Computed values

1. 2H-aluminium nitride, H at an interstitial site paired with a substitutional Li impurity at the Al site, charge -1, C3v symmetry, local vibrational mode: the 2nd highest of 2, mostly of atoms other than the defect's H and Li, in a phonon gap: r²SCAN mode kinetic energy fraction on Al at 2.57 Å from the defect Li atom (2nd highest value among 3 such neighbors) 0.03, proportion of the vibrational mode's kinetic energy carried by an Al neighbour 2.57 Å away from the Li of the defect (3rd greatest share of 3 such neighbours) 0.02
2. C (carbon) in Fd-3m, #227, native C interstitial, charge +1, D2 but nearly D2d symmetry, local vibrational mode: the 2nd highest of 2: r²SCAN kinetic energy distribution (KED) fraction for the C atom in the defect 0.49, E$_{kin}$(atom)/E$_{kin}$(mode) for C at 1.41 Å from the defect's C (higher ratio of 2 such atoms) 0.26, mode KE fraction on a C neighbor at 1.41 Å from the defect C (lower value of 2 such neighbors) 0.22, angle between ⟨110⟩ and the displacement of the defect C atom 6 degrees
3. zinc-blende GaP in F-43m, O on P's site next to interstitial H, charge +2, Cs symmetry, local vibrational mode: the 2nd highest of 4, a bend or wag of H across its bond to O: r²SCAN kinetic energy distribution (KED) fraction for the H atom in the defect 0.96, kinetic energy distribution (KED) fraction for the O atom in the defect 0.04, angle between ⟨110⟩ and the displacement of the defect H atom 0 degrees
4. monoclinic ZrO2 in P21/c, Hf on Zr's site next to Si on Zr's site, charge 0, C1 symmetry, local vibrational mode: the highest of 3, mainly a stretch of O-Si: r²SCAN (remark: the structure may be metastable in r2SCAN) fractional contribution to the kinetic energy of the mode from one oxygen atom located 1.64 Å from the defect silicon 0.59, kinetic energy distribution (KED) fraction for the Si atom in the defect 0.31, fractional contribution to the kinetic energy of the mode from one oxygen atom located 1.66 Å from the defect silicon 0.02
5. bixbyite yttrium(III) oxide, native O interstitial paired with a native O interstitial, charge -2, C1 symmetry, local vibrational mode: the 2nd highest of 4: r²SCAN (remark: may lie within the host's longitudinal optical band) mode kinetic energy fraction on O at 2.59 Å from the defect's O 0.30, fractional contribution to the mode kinetic energy from the defect's oxygen closest to yttrium 0.23, mode kinetic energy fraction on O at 2.64 Å from the defect's O 0.09, mode kinetic energy fraction on O at 2.63 Å from the defect's O 0.09, mode kinetic energy fraction on O at 2.69 Å from the defect's O 0.05, displacement angle θ from ⟨110⟩ (defect O nearest Y) 7 degrees
6. CuAu-type In$_{0.5}$Ga$_{0.5}$As, substitutional Si impurity at the In site paired with a substitutional Be impurity at the Ga site, In and Ga in alternate (001) planes (the real alloy is mostly random), charge 0, C1 symmetry, local vibrational mode: the 2nd highest of 6: r²SCAN kinetic energy distribution (KED) fraction for the Be atom in the defect 0.92, fractional contribution to the kinetic energy of the mode from one arsenic atom located 2.30 Å from the defect beryllium 0.02, angle of the mode eigenvector to the crystallographic c axis at the defect's beryllium atom 78 degrees
7. zinc-blende aluminium arsenide in F-43m, #216, substitutional Si impurity at the Al site paired with a substitutional O impurity at the As site, charge 0, C3v symmetry, local vibrational mode: the 5th highest of 8, shared by the defect's O and Si, in a phonon gap: r²SCAN kinetic energy distribution (KED) fraction for the O atom in the defect 0.34, kinetic energy distribution (KED) fraction for the Si atom in the defect 0.33, fraction of the mode's kinetic energy on an Al atom 1.90 Å from the defect's O (largest fraction among 3 such atoms) 0.04, mode kinetic energy fraction on Al at 1.90 Å from the defect O atom (2nd highest value among 3 such neighbors) 0.04, proportion of the vibrational mode's kinetic energy carried by an Al neighbour 1.90 Å away from the O of the defect (3rd greatest share of 3 such neighbours) 0.03, angle between ⟨111⟩ and the displacement of the defect O atom 0 degrees
8. 4H-SiC in P63mc, Mg on Si's site next to interstitial O, 4H polytype, charge -1, Cs symmetry, local vibrational mode: the 2nd highest of 2, mostly of atoms other than the defect's O: r²SCAN kinetic energy fraction of the mode localized on a C neighbor at 1.36 Å from the defect O 0.76, normalised kinetic energy distribution (KED) weight of the Si atom contributing more to the mode out of 2 nearby 0.10, fraction of the mode's kinetic energy on a nearby Si atom (smaller contribution of 2 such atoms) 0.10